formula & case & theory & remark & result \\
\hline
W(110) slab, initially bare, with S surface coverage of 3.5 atoms per square nanometre & reaction S(g) → S(surface), simulation cell with a 0.85 nm² cross-section parallel to the surface & RPBE//r2SCAN+rVV10 & r2SCAN+rVV10 missed its lab check & mean differential reaction energy over the range from zero to this coverage -5.79 eV \\
reconstructed C54 TiSi₂(001) slab with 7.7 I per nm² adsorbed & reaction 1/2 I2(g) → I(surface), simulation cell with a 1.57 nm² cross-section parallel to the surface & r2SCAN+rVV10 & not checked against measurements; a rebuilt layer, which a real surface needn't reach & mean differential reaction energy over the range from zero to this coverage -1.62 eV; interval-averaged reaction energy (coverage from 5.1/nm² to the current coverage) -0.67 eV \\
S-substituted bixbyite Y₂O₃(111) (3.1 O per nm² replaced by S, starting from the bare surface) & reaction O(surface) + H2S(g) → S(surface) + H2O(g), simulation cell with a 1.94 nm² cross-section parallel to the surface & (RPA+rSE)@PBEsol//r2SCAN+rVV10 & not checked against measurements; rSE may overbind here & mean differential reaction energy over the range from zero to this coverage 0.16 eV \\
GaN(101̄0) terminated by one OH per top Ga and one H per top N, loaded with 2.0 HCl/nm² & reaction HCl(g) → HCl(surface, split or whole), simulation cell with a 0.99 nm² cross-section parallel to the surface & r2SCAN+rVV10 & not checked against measurements & mean differential reaction energy over the range from zero to this coverage -1.23 eV; interval-averaged reaction energy (coverage from 1.0/nm² to the current coverage) -0.95 eV \\
initially bare Si(111), with adatoms and rest atoms (2×2), after adsorbing 3.9 HF per nm² & reaction HF(g) → HF(surface, split or whole), 1.53 nm² cell & r2SCAN+rVV10 & this method missed its lab check on metals; a rebuilt layer, which a real surface needn't reach & mean differential reaction energy over the range from zero to this coverage -2.88 eV; interval-averaged reaction energy (coverage from 2.0/nm² to the current coverage) -2.55 eV \\
Pd(111) slab, initially bare, with O surface coverage of 1.3 atoms per square nanometre & reaction H2O(g) → O(surface) + H2(g), simulation cell with a 0.79 nm² cross-section parallel to the surface & RPBE//r2SCAN+rVV10 & r2SCAN+rVV10 missed its lab check; its electronic state is in doubt; r2SCAN+rVV10's magnetism here may be an artefact & mean differential reaction energy over the range from zero to this coverage 1.52 eV \\
Co(0001) slab, initially bare, with Cl surface coverage of 6.3 atoms per square nanometre & reaction Cl(g) → Cl(surface), simulation cell with a 0.63 nm² cross-section parallel to the surface & r2SCAN+rVV10 & this method missed its lab check & mean differential reaction energy over the range from zero to this coverage -3.97 eV \\
Ir(111) slab, initially bare, with H surface coverage of 15.7 atoms per square nanometre & reaction H(g) → H(surface), simulation cell with a 0.76 nm² cross-section parallel to the surface & rev-vdW-DF2//r2SCAN+rVV10 & r2SCAN+rVV10 missed its lab check & mean differential reaction energy over the range from zero to this coverage -2.88 eV \\
initially bare tetragonal SrTiO3(001), SrO-ended, after replacing 5.0 O per nm² by S & reaction O(surface) + H2S(g) → S(surface) + H2O(g), simulation cell with a 1.21 nm² cross-section parallel to the surface & RPBE//r2SCAN+rVV10 & not checked against measurements & mean differential reaction energy over the range from zero to this coverage -0.59 eV; interval-averaged reaction energy (coverage from 2.5/nm² to the current coverage) -0.15 eV \\
H-terminated 4H-SiC(0001̄) (one H per top C atom) after adsorption of 24.4 O per nm² & reaction H2O(g) → O(surface) + H2(g), simulation cell with a 0.98 nm² cross-section parallel to the surface & HSE06//r2SCAN+rVV10 & r2SCAN+rVV10 missed its lab check on metals; a rebuilt layer, which a real surface needn't reach; on the hexagonally stacked one of this polytype's two terraces & mean differential reaction energy over the range from zero to this coverage -0.40 eV \\
O adsorbed at 18.8 per nm² on Ge(100)-(2×1) with one H terminating each dimer atom & reaction H2O(g) → O(surface) + H2(g), simulation cell with a 1.28 nm² cross-section parallel to the surface & RPBE//r2SCAN+rVV10 & r2SCAN+rVV10 missed its lab check on metals; a rebuilt layer, which a real surface needn't reach & mean differential reaction energy over the range from zero to this coverage 0.08 eV \\
(100) surface of Si₀.₅Ge₀.₅, reconstructed p(2×2) with buckled dimers and initially bare, after adsorbing 13.1 H per square nanometre & reaction H(g) → H(surface), simulation cell with a 1.23 nm² cross-section parallel to the surface & r2SCAN+rVV10 & this method missed its lab check on metals; a rebuilt layer, which a real surface needn't reach; one random arrangement of the alloy & mean differential reaction energy over the range from zero to this coverage -2.77 eV \\
initially bare NbN(100), after adsorbing 1.3 H per nm² & reaction H(g) → H(surface), 0.78 nm² cell & RPBE//r2SCAN+rVV10 & not checked against measurements & mean differential reaction energy over the range from zero to this coverage -2.15 eV \\
Br-adsorbed InP(110) (θ = 10.9 Br/nm², initially adsorbate-free surface) & reaction 1/2 Br2(g) → Br(surface), simulation cell with a 1.47 nm² cross-section parallel to the surface & (RPA+rSE)@PBEsol//r2SCAN+rVV10 & r2SCAN+rVV10 missed its lab check on metals; a rebuilt layer, which a real surface needn't reach & mean differential reaction energy over the range from zero to this coverage -1.38 eV \\
initially bare m-WO₃(001) after substitution of 3.7 O/nm² by 2 Cl per O removed & reaction O(surface) + 2 HCl(g) → 2 Cl(surface) + H2O(g), simulation cell with a 1.08 nm² cross-section parallel to the surface & r2SCAN+rVV10 & not checked against measurements & mean differential reaction energy over the range from zero to this coverage -0.74 eV; interval-averaged reaction energy (coverage from 2.8/nm² to the current coverage) -1.04 eV \\
Nb(110) slab, initially bare, with H surface coverage of 26.1 atoms per square nanometre & reaction H(g) → H(surface), simulation cell with a 0.92 nm² cross-section parallel to the surface & rev-vdW-DF2//r2SCAN+rVV10 & r2SCAN+rVV10 missed its lab check & mean differential reaction energy over the range from zero to this coverage -3.10 eV \\
Rh(100) slab, initially bare, with Cl surface coverage of 10.5 atoms per square nanometre & reaction 1/2 Cl2(g) → Cl(surface), simulation cell with a 1.15 nm² cross-section parallel to the surface & RPBE//r2SCAN+rVV10 & r2SCAN+rVV10 missed its lab check; r2SCAN+rVV10's magnetism here may be an artefact & mean differential reaction energy over the range from zero to this coverage -1.13 eV; interval-averaged reaction energy (coverage from 7.0/nm² to the current coverage) -0.31 eV \\
α-quartz SiO2(10-10) with 7.6 vicinal silanols per nm², after adsorbing 3.1 HF per nm² & reaction HF(g) → HF(surface, split or whole), simulation cell with a 1.31 nm² cross-section parallel to the surface & HSE06//r2SCAN+rVV10 & not checked against measurements & mean differential reaction energy over the range from zero to this coverage -0.66 eV; interval-averaged reaction energy (coverage from 1.5/nm² to the current coverage) -0.74 eV \\
(010) surface of α-MoO₃ with 5.4 HCl per nm² adsorbed on the clean surface & reaction HCl(g) → HCl(surface, split or whole), simulation cell with a 1.29 nm² cross-section parallel to the surface & RPBE//r2SCAN+rVV10 & not checked against measurements; a rebuilt layer, which a real surface needn't reach; the slab may be too thin & mean differential reaction energy over the range from zero to this coverage -0.12 eV; interval-averaged reaction energy (coverage from 3.1/nm² to the current coverage) -0.31 eV \\